Simulation summary

Calculations on the (11-20) surface of C1 Ge1 Se1 Zn1 [R3m] (film thickness 7.1 Å) with PET-OMAD-S (machine-learned potential) yield a surface formation energy of 0.67 J m⁻². Calculations on Ge1 Hf2 N8 Si3 [Cm] with SevenNet-l3i5 (machine-learned potential) yield a max. Γ phonon freq. (computed cell) of 917.7 1/cm and an enthalpy of mixing ΔH_mix from the R3m end members HfGe2N4 and HfSi2N4 of 20.91 meV atom⁻¹. Calculations on TaNb2N3 [R32] with DFT (PBE) yield an enthalpy of mixing ΔH_mix from the P-6m2 end members TaN and NbN of -3.055 meV atom⁻¹. Calculations on a 2D slab of Cl2 O2 Ti1 Zn1 [Pmm2] (3L) with PBE+D3(BJ) (remark: doubtful) yield an IP of 6.61 eV.